Calculated properties

According to r2SCAN on HSE06 geometries, the Kᵢ–Ge_Si center in α-quartz silica (space group P3₂21) (charge 0, spin 1/2, about C1 symmetry, nucleus: Ge with 4 O at 1.83 to 1.90 Å, part of the defect and with the most spin) (remark: this charge is never the stable one; the isotropic part lacks core polarization) has an isotropic ⁷³Ge hyperfine coupling a of -793 MHz and an axial ⁷³Ge hyperfine coupling b (A∥ = a + 2b) of -12.9 MHz.
According to HISS, V_Sc in cubic scandium oxide (Sc site type: 6 × O at mean 2.12 Å, spin polarization 1 μB at q = -2 and 0 μB at q = -3) (remark: one charge is never the lowest (negative U); this method missed its lab check) has a transition level above valence band (-2/-3) of 2.11 eV and a transition level below conduction band (-2/-3) of 4.54 eV.
According to r2SCAN with half a core hole, a hydroxyl's O at interstitial H (charge +1) in non-crystalline In–Ga–Zn oxide with [In]:[Ga]:[Zn] = 2:3:1 (remark: such values missed their lab check; a learned potential made the glass; some sites aren't minima in HSE06; some sites include a lasting rearrangement of the glass) has an onset of the O K-edge absorption (where the cross-section reaches 0.25 Mb, with 1 eV broadening, calibrated to ZnO's measured peak, mean over 34 sites) of 533.76 eV, an onset of the O K-edge absorption (where the cross-section reaches 0.25 Mb, with 1 eV broadening, calibrated to ZnO's measured peak, lowest of 34 sites) of 532.84 eV, an onset of the O K-edge absorption (where the cross-section reaches 0.25 Mb, with 1 eV broadening, calibrated to ZnO's measured peak, highest of 34 sites) of 535.07 eV, a scatter (1σ) of the onset of the O K-edge absorption (over 34 sites) of 0.54 eV, an onset of the O K-edge absorption (where the cross-section reaches 0.25 Mb, with 1 eV broadening, calibrated to ZnO's measured peak, mean over the 4 sites where it's bonded to 2 Ga) of 534.32 eV and an onset of the O K-edge absorption (where the cross-section reaches 0.25 Mb, with 1 eV broadening, calibrated to ZnO's measured peak, mean over the 3 sites where it's bonded to 2 In and 1 Zn) of 533.02 eV.
At the PBEsol level, tetragonal (P42/nmc) HfO2 with Ti on 12.5% of the cation sites (clamped to the polar phase's (001) plane at 0% biaxial strain, in its own lowest orientation, one quasi-random Hf28Ti4O64 cell) (remark: the same calculation in r2SCAN+rVV10 missed its lab check; the tetragonal cell is distorted, and is tetragonal only on average) shows an energy relative to the polar Pca21 film of 37.0 meV per formula unit.
According to DD-PBE0 on HSE06 geometries, Tc incorporated on the Ga sublattice in wurtzite GaN (charge +2, spin 1, about C3v symmetry, nucleus: Tc with 4 N at 1.90 to 1.92 Å, part of the defect and with the most spin) (remark: transition-metal guests' couplings missed their lab check; the orbital term is left out, and may be large) has an isotropic ⁹⁹Tc hyperfine coupling a of -250 MHz and an axial ⁹⁹Tc hyperfine coupling b (A∥ = a + 2b) of 10.3 MHz.
At the rev-vdW-DF2 level, Si_ad on the (100) face of W (most favorable site, 1.2 Si atoms nm⁻²) (remark: this method missed its lab check on pure metals) shows an adsorption energy (Si taken from solid Si, negative if exothermic) of -2.14 eV.
According to HSE06 on r2SCAN geometries, a Ga atom (bonded to 4 O; 2.45 Å from the defect) at interstitial H (charge -1; as a hydroxyl; nearest metals Ga at 2.5 Å, Zn at 2.6 Å, Ga at 2.7 Å, Zn at 2.7 Å and Zn at 2.7 Å) in amorphous gallium-zinc oxide (1:2 Ga:Zn) (remark: such values missed their lab check; a learned potential made the glass; metals trap two of the electrons, and in HSE06 such forms are almost never as stable as charge +1) has a quadrupole coupling C_Q of ⁷¹Ga of 16.8 MHz.
At the rev-vdW-DF2 level, the elementary step acac* → CH₃CCHC(CH₃)O* + O* on NiAl(100) (Al-terminated) (acac: acetylacetonate) shows a C-O distance in the transition state (breaking bond) of 2.06 Å, a magnitude of the transition state's imaginary frequency (rigid slab) of 180 cm-1, a net Bader charge on the adsorbate in the transition state of -3.93 e and a zero-point correction to the forward barrier of -0.03 eV.
At the detailed balance with unit sticking on optB88-vdW//rev-vdW-DF2 level, Al(C2H5)F2 adsorbed on Al/Ru-terminated RuAl(110) (remark: the same calculation in rev-vdW-DF2 missed its lab check on binding energies) shows a log10 of the desorption rate constant in s⁻¹ (200 °C) of -0.2, a log10 of the desorption rate constant in s⁻¹ (300 °C) of 3.0 and a log10 of the desorption rate constant in s⁻¹ (400 °C) of 5.2.
According to rev-vdW-DF2, SiH3 adsorbed on Co/Si-terminated CoSi(100) precovered with 1.9 (EtCp) per nm² (1.56 nm² cell) (remark: this method missed its lab check on clean surfaces; the clean surface's cell may differ in width) has a change in adsorption energy from the clean surface (positive if weaker) of -0.11 eV.
According to r2SCAN, a near-interface O vacancy with added NH, for a-HfO₂ on a-In₂O₃ (in the amorphous HfO₂, 1.0 Å away from interface 1) (remark: one site in one model; shallow levels aren't counted; the passivant doesn't stay bonded at the defect; the defect moves or rebonds away from this site; a nearby site is lower; a lower state of another sort isn't counted; includes a wider rearrangement of the stack; a more oxidized form may be more stable; its depth differs with its charge) has a stable charge with the Fermi level at the VBM of amorphous In2O3 of 6 e.
According to rev-vdW-DF2, an ordered monolayer of the thiol C6H6S (R-SH → RS* + ½ H2, R = phenyl) on clean copper (110) surface (remark: not checked against measurements; without the metal adatoms that real thiolates bind; a thicker slab binds a little more weakly; a small difference, which magnifies errors) has a reaction energy per added molecule (on going from 3.72 to 4.46 per nm², negative if favourable) of -1.0 eV.
According to r2SCAN, an O atom (bonded to 2 In, 1 Ga and 1 Zn; 3.54 Å from the defect) at an O vacancy holding two H (charge +2; as one H on metal and a hydroxyl; the missing O was bonded to 2 In and 2 Ga; nearest metals Ga at 1.7 Å, In at 2.3 Å, In at 2.4 Å, Ga at 2.6 Å and In at 3.5 Å) in amorphous In-Ga-Zn oxide (In:Ga:Zn = 3:2:1) (remark: not checked against measurements; a learned potential made the glass; without the cell's charged background, about 0.2 eV higher per unit of positive charge; with the core hole its sign may differ) has an initial-state O 1s binding-energy shift (relative to its element's mean in the defect-free film) of 0.33 eV and an initial-state O 1s binding-energy shift (relative to the same atom without the defect) of 0.21 eV.
According to PBEsol + non-self-consistent spin-orbit coupling on rescaled r2SCAN geometries, a free-standing (11-20) nanofilm (thickness 0.21 nm) of Al₃Pd₂ (space group P-3m1) (1 monolayer, 300 K, transport along [1-100]) (remark: not checked against measurements) has a ballistic conductance per width (Fermi level shifted by -0.2 eV) of 2.49 G₀/nm, a ballistic conductance per width (Fermi level shifted by -0.1 eV) of 2.60 G₀/nm, a ballistic conductance per width (Fermi level shifted by +0.1 eV) of 2.88 G₀/nm and a ballistic conductance per width (Fermi level shifted by +0.2 eV) of 2.87 G₀/nm.
At the RPBE//r2SCAN+rVV10 level, the reaction Bi (adatom) + As (top layer) → Bi (top layer) + As (adatom) (incorporation of an adatom) on clean InAs(110) (1.57 nm² cell) (remark: not checked against measurements) shows an incorporation energy (negative if favourable) of 0.47 eV.
According to r2SCAN+rVV10, monoclinic (P21/c) Hf0.5Zr0.5O2 with Sc on 6.25% of the cation sites and P on 6.25% of the cation sites (stress-free, one quasi-random Hf14Zr14Sc2P2O64 cell) (remark: not checked against measurements) has a calculated band gap (counting any defect levels) of 4.24 eV.
According to PBEsol on r2SCAN geometries, Moᵢ in titanium monosilicide (space group Pnma) (remark: not checked against measurements; it pushes an atom of Si off its site) has a solution energy (against bulk Mo) of 5.30 eV.
At the PBEsol level, (Al, Ti)-codoped Hf₀.₅Zr₀.₅O₂ in the antipolar Pbca structure (6.25% and 3.12% cation substitution, respectively, with compensating vacancies at 1.56% of O sites) (fully relaxed, single Zr₁₅Hf₁₄Al₂TiO₆₃ SQS) (remark: not checked against measurements) shows an energy relative to the polar Pca21 phase of -2.1 meV per formula unit.
According to ωB97M-V/SMD//B3LYP-D4, the second transition state in the aqueous cleavage of the Si-H bond of SiH2(OH)-H by HF2⁻ (3 further explicit waters, etchant at 1 mol/L, associative path; at this point: Si-H breaks and H transfer) has a Si-H Wiberg bond order (bond to the leaving group) of 0.38, an intrinsic atomic orbital charge on the central Si of 1.28 e and an intrinsic atomic orbital charge on the leaving H of -0.30 e.
At the PBEsol level, polar orthorhombic (Pca21) HfO2 with Ca on 3.12% of the cation sites and Ta on 6.25% of the cation sites (stress-free, one quasi-random Hf29Ta2CaO64 cell, single domain, axis 1 the long one and 3 along the polarization as counted from fluorite) (remark: not checked against measurements) shows an elastic constant C44 of 89 GPa, an elastic constant C55 of 90 GPa and an elastic constant C66 of 131 GPa.
According to PBEsol ΔSCF on r2SCAN geometries, the Ge_Al–C_Al center in α-alumina (space group R-3c) (charge 0, atom: C with 3 O at 1.50 to 1.51 Å and 1 Al at 2.10 Å, part of the defect) (remark: such values missed their lab check; less sure, as charge may have moved towards the hole) has a core-level C 1s binding-energy shift (relative to C on Al's site at charge +1) of -3.90 eV.
According to HSE06 on r2SCAN geometries, interstitial Mo at the Frank partial of vacancy type in Si (space group Fd-3m) (Burgers vector 1/3⟨111⟩, line along ⟨110⟩, fault plane (111), core structure: 5/7 ring, with every atom fourfold, one defect per 15.4 Å of line) (remark: not checked against measurements) has a most stable charge state (at the core, Fermi level at mid-gap) of 0.00 e, a most stable charge state (in the bulk, Fermi level at mid-gap) of 0.00 e, a transition level above the bulk valence band (+1/0, at the core) of 0.40 eV and a transition level above the bulk valence band (+1/0, in the bulk) of 0.31 eV.
At the r2SCAN level, F on O's site next to La on Zr's site in HfZrO4 (space group Pc) (polar orthorhombic phase, Hf and Zr in alternate (001) planes, charge 0, on the O site with 2 Zr at 2.04 to 2.16 Å and 1 Hf at 2.13 Å) shows a Bader charge of O (one atom 4.8 Å from the defect's centre) of -1.33 e.
At the PBEsol ΔSCF on r2SCAN+rVV10 geometries level, a Br atom (bonded to Hf; one of 2 alike) of intact adsorbed HfBr4 on hydroxylated monoclinic ZrO₂ (-111) facet with 4.5 μ-OH groups per nm² (adsorbate coverage of 0.75 per nm²) (remark: its lab check passed, but had no case like this; a bond of the surface opens) shows a core-level Br 3d5/2 binding energy (from the vacuum level of the adsorbate-free surface, calibrated to one measured line) of 73.24 eV.
According to r2SCAN on PBEsol geometries, randomly placed Zn atoms on Ta sites in Ta (space group Im-3m) (3.0 per 100 lattice sites) has a density of states at the Fermi level of 1.1 states/(eV atom).
At the r2SCAN level, m-phase Hf₀.₅Zr₀.₅O₂ (P21/c) with a tin content of 6.25% of all cations (film constrained in plane to the (111) net of the polar phase, biaxially strained by 0%, own lowest-energy orientation, alloy modeled by one Hf₁₅Zr₁₅Sn₂O₆₄ SQS) (remark: not checked against measurements; the monoclinic phase is strongly distorted) shows an energy relative to the polar Pca21 film of 11.8 meV per formula unit.
At the LDA level, Gd-doped, O-deficient tetragonal HfO₂ (P42/nmc) with Gd on 6.25% of cation sites and compensating vacancies on 1.56% of O sites (film constrained in plane to the (001) net of the polar phase, biaxially strained by +1%, own lowest-energy orientation, alloy modeled by one Hf₃₀Gd₂O₆₃ SQS) (remark: the same calculation in r2SCAN+rVV10 missed its lab check; the tetragonal cell is distorted, and is tetragonal only on average) shows an energy relative to the polar Pca21 film of 21.3 meV per formula unit.
At the BEEF-vdW on rev-vdW-DF2 geometries level, an ordered monolayer of the alcohol C8H18O (R-OH → RO* + ½ H2, R = octyl) on clean nickel (111) surface (grafting density 4.81 molecules/nm², 1 per simulation cell) (remark: not checked against measurements; uncertain by about 0.2 μB) shows a change in the ferromagnetic slab's spin moment on coating of 0.2 μB per molecule.
According to BEEF-vdW on rev-vdW-DF2 geometries, an ordered monolayer of the thiol C6HF5S (R-SH → RS* + ½ H2, R = pentafluorophenyl) on clean molybdenum (110) surface (grafting density 3.58 molecules/nm², 2 per simulation cell) (remark: this kind of calculation missed its lab check; such changes were mostly too negative) has a change in work function on coating of 0.41 eV.
At the HSE06 ΔSCF on r2SCAN geometries level, a Zn atom (with a share of the trapped electrons; neighbours O at 1.87 and 2.02 Å; nearest metal Zn at 2.44 Å; 3.09 Å from the defect) at interstitial H (charge -1; as a hydroxyl; nearest metals Zn at 2.4 Å, Zn at 2.5 Å, Zn at 2.5 Å, Zn at 2.8 Å and Zn at 3.1 Å) in amorphous gallium-zinc oxide (1:5 Ga:Zn) (remark: not checked against measurements; a learned potential made the glass; it may ionize in a larger cell; metals trap two of the electrons, and in HSE06 such forms are almost never as stable as charge +1; without the cell's charged background, about 0.2 eV higher per unit of positive charge) shows a core-level Zn 2p binding-energy shift (relative to its element's mean in the defect-free film) of -0.56 eV.
According to binary-encounter-Bethe (BEB) theory on G0W0 levels//ωB97X-D3(BJ), gaseous P(CF3)3 (name: tris(trifluoromethyl)phosphine) (remark: this method missed its lab check) has a peak total electron-impact ionization cross section of 17.3 Å².
At the HSE06 on r2SCAN geometries level, an O atom (bonded to 3 In and 1 Ga; 3.23 Å from the defect) at an O vacancy (charge 0; the missing O was bonded to 2 In and 2 Ga; nearest metals Ga at 1.6 Å, In at 2.1 Å, Ga at 2.2 Å, In at 2.4 Å and Ga at 3.4 Å) in amorphous indium-gallium oxide (2:1 In:Ga) (remark: such values missed their lab check; a learned potential made the glass; the structure isn't a minimum in HSE06) shows a quadrupole coupling C_Q of ¹⁷O of 3.32 MHz.